Formula	Symmetry	Theory	Volume [A^3/atom]
CrMn	Pm-3m	r2SCAN	14.1